Calculated properties

Compound, Symmetry, Case, Functional, Remark, Result
NiSnSb, Pmn21, -, PBEsol, -, compression modulus 92 GPa
Nb4Co4SiGe3, P-43m, -, r2SCAN, -, mean atomic volume 15.0 Å3/atom
V5Cr, Cmmm, "(100) surface, film thickness 6.2 Å", r²SCAN+rVV10, -, γ_surf 3.16 J/m^2
AgCu2I4, C2, -, SevenNet-l3i5 (machine-learned potential), -, mean atomic volume 34.1 Å3/atom
Rb2NaMnO4, P21/m, "(010) surface, film thickness 14.9 Å", r2SCAN, -, E_vac − E_VBM 3.96 eV
YCo2BGe, -, "(100)-oriented film, ~7 Å thick, indexed on the ordered crystal's axes", PBEsol, -, average DOS within approximately ±0.2 eV of the Fermi level 0.511 states/eV per atom
InNbO4, P2/c, -, PBEsol, -, mean separation ⟨d⟩ between niobium and its 6 closest neighbors 2.000 angstrom
Ti3Al7, C2/m, -, PBEsol, -, E_f -0.42 eV per atom
InGa3Al2P6, C2, "(100) surface, film thickness 17.6 Å", PBEsol, -, γ_surf 0.93 J/m^2
TaSn3S8, P2/m, "neutral vacancy on the sulfur sublattice (site 2 of 4), 24-atom supercell, referenced to the pure elements", rVV10, -, E_f 1.49 eV
In3Ga2Al3As8, P222, "indium-site cadmium (site 2 of 3), 1 of 6 replaced", r2SCAN, -, a 5.789 angstrom; length of lattice vector b 5.798 angstrom; lattice parameter c 11.81 angstrom; average distance from the dopant site to its 4 nearest neighbors 2.636 angstrom; ΔV/V (per-atom volumes) -0.153 %
YNi2Zn4, I4/mmm, "(100) surface, film thickness 9.5 Å", r²SCAN+rVV10, -, average DOS within approximately ±0.2 eV of the Fermi level 0.498 states/eV per atom
Ga2Al, P4/mmm, "(001) surface, film thickness 18.4 Å", HSE06, doubtful: it includes the strain energy of another functional's geometry, γ_surf 0.41 J/m^2
CaZnSn, Pnma, "(001) surface, 11.9 Å film", HSEsol, doubtful, vacuum work function 2.48 eV
Y5Ge3, P63/mcm, "Cd substituting for Ge, 1 in 12", r2SCAN, -, average DOS within approximately ±0.4 eV of the Fermi level 0.586 states/eV per atom
Nb10Se3O, Amm2, -, r²SCAN+rVV10, doubtful: it includes the strain energy of another functional's geometry, E_f -0.62 eV per atom
NaAlSe2, I-42d, "(110) surface, film thickness 4.7 Å", revTPSS, doubtful: it includes the strain energy of another functional's geometry, γ_surf 0.19 J/m^2
Sc3RuAg2, P4/mmm, "(110) surface, film thickness 9.2 Å", TASK, -, vacuum work function 3.27 eV
In5PAs4, I4/mmm, "(001) surface, film thickness 14.0 Å", optPBE-vdW, -, theoretical E_gap 0.00 eV
TiCo3Al2, P4/mmm, -, r2SCAN, -, net spin moment 0.21 μB/atom
Sc2SiSe, Cmcm, "(001) surface, film thickness 3.7 Å", r²SCAN+SOC, -, vacuum work function 3.30 eV
La4InGa3O12, P-1, -, PBEsol, -, E_f -2.75 eV per atom
SrAg4, I4/mmm, "(100) surface, film thickness 4.3 Å", HISS+SOC, doubtful, theoretical E_gap 0.23 eV
Sc3Pt4In, R-3m, "(10-10) surface, film thickness 4.0 Å", PBEsol, -, γ_surf 1.55 J/m^2
Sn3Se4, -, "tin-site bismuth (site 1 of 2) in a sheet, 1 of 12 replaced", HSE06, doubtful: it includes the strain energy of another functional's geometry, substitutional energy -0.08 eV
SiN2, Pa-3, "silicon-site platinum, 25% Pt-doped", HSE06, -, a 4.533 angstrom; average distance from the dopant site to its 6 nearest neighbors 2.013 angstrom; ΔV/V (per-atom volumes) 7.915 %
Sr3Fe2SnO9, P-3, "neutral vacancy on the strontium sublattice (site 2 of 2), 45-atom supercell, referenced to the pure elements", vdW-DF-cx, doubtful: it includes the strain energy of another functional's geometry, E_f 8.14 eV
Ta16Cu2Au2Al3Ga, I422, -, PBEsol, -, mean atomic volume 16.7 Å3/atom
Ru2ZnAl3, P4/mmm, "zinc-site lithium, 1 of 4 replaced", r²SCAN+SOC, doubtful, average DOS within approximately ±0.4 eV of the Fermi level 0.309 states/eV per atom
Ga7As6Sb, Imm2, "neutral vacancy on the arsenic sublattice (site 3 of 3), supercell of 28 atoms", r2SCAN, -, "avg. 1NN radial relaxation around the defect (+ outward, − inward) -0.241 angstrom; largest atomic shift in the host crystal 1.009 angstrom"
Cs4TlBi3, Pmm2, "neutral fluorine interstitial, 32-atom supercell, referenced to the pure elements", PBEsol, -, E_f -4.25 eV
double perovskite Bi2MnNiO6, P21/c, "neutral vacancy on the nickel sublattice, supercell of 40 atoms", PBEsol+DMFT, -, maximum long-time d-shell magnetic moment in the paramagnetic phase 2.776 μB; maximum short-time (τ = 0) d-shell moment 3.028 μB